P63/mmc Ru(0001) on Aea2 Si2CN4(100) / r2SCAN+rVV10 / shortest distance across: 2.08 Å / interface dipole: -0.0443 eV